First-principles data

| Formula | Space group | System | Theory | Result |
|---|---|---|---|---|
| PdAuZn | I4mm | +2.25% biaxial strain in the (001) plane | r²SCAN | density of states N(E) averaged over approximately EF ± 0.2 eV 0.313 states/eV per atom; average vF 8.646 10⁵ m/s; energy difference ΔE with respect to the unstrained lattice -0.116 meV/atom; mean biaxial stress (tension positive) 0.329 GPa |
| ZrPdCu | I4mm | - | optPBE-vdW | density of states N(E) averaged over approximately EF ± 0.2 eV 0.531 states/eV per atom; average vF 4.061 10⁵ m/s |